SCAN+rVV10 gives copper monoxide (P42/mmc) a calculated band gap of 0.00 eV.

DFT (PBEsol) predicts that EuCu2Sn2 (C2/m) (with the lattice vectors of CaCu2Sn2) has a calculated band gap of 0.00 eV.

HSE06 hybrid DFT gives Ta2Si3C4Ge (R3m) (at 6 GPa) a calculated band gap of 0.00 eV.

HSE06 hybrid DFT predicts that gold(III) phosphate (I-4) (with the lattice vectors of AuAsO4) has a calculated band gap of 2.95 eV.

DFT (PBEsol) predicts that zirconium diphosphide (P6/mmm) (with the lattice vectors of ZrGa2) has a calculated band gap of 0.00 eV.

vdW-DF-cx gives Ni4Mg3In5 (P-43m) a calculated band gap of 0.00 eV.

HISS predicts that Zr4IrCu (Cmmm) has a calculated band gap of 0.00 eV.

DD-PBE0 predicts that ordered Hf0.5Ti1.5SiC3 (P3m1) (-0.75% (0001) biaxial strain) has a calculated band gap of 1.03 eV.

HSE03 gives Cd3HgSe3Te (Cm) a calculated band gap of 0.69 eV.

vdW-DF3-opt1 predicts that Na2HgS2 (I4/mmm) has a calculated band gap of 1.50 eV.

DFT-LDA gives NaAuBaTe2 (P2/c) a calculated band gap of 1.64 eV.

HISS predicts that HfCuGe (P63/mmc) has a calculated band gap of 0.00 eV.

rMS-RPBEl predicts that VCrB (Ima2) has a calculated band gap of 0.00 eV.

HISS gives YAuS2 (P2/m) a calculated band gap of 2.21 eV.

HISS predicts that tellurium (P41) has a calculated band gap of 0.93 eV. In experiments on Te (hexagonal), the band gap is 0.32 eV (300 K, direct).

GW (G₀W₀@PBEsol) predicts that magnesium orthogermanate (Imma) has a calculated band gap of 5.69 eV. As measured, Mg2GeO4 (spinel, Fd-3m) has an optical gap of 5.1 eV (film, spectroscopic ellipsometry).

HSE06 hybrid DFT gives ordered Mg0.5Zn0.5S0.75Te0.25 (P3m1) (P = 2 GPa) a calculated band gap of 1.15 eV.

r2SCAN meta-GGA predicts that RbHgBiBr3Cl3 (P1) has a calculated band gap of 3.07 eV.

HSE12s gives ZrTi2Se6 (R-3) (+4.5% (0001) biaxial strain) a calculated band gap of 0.57 eV.

HSE06 hybrid DFT gives AgCu5 (R32) (with the lattice vectors of RhCu5) a calculated band gap of 0.00 eV.

HSE06 hybrid DFT gives ordered Ga0.25Al0.75As0.75P0.25 (Pmm2) a calculated band gap of 1.99 eV.

r²SCANh gives InGa3P2Sb2 (P-4m2) (-3% biaxial strain in the (001) plane) a calculated band gap of 0.89 eV.

r2SCAN meta-GGA gives SnGe2C (R3m) (P = 4 GPa) a calculated band gap of 0.00 eV.

DFT (PBEsol) gives Mg2CdZn3S6 (P3m1) a calculated band gap of 0.62 eV.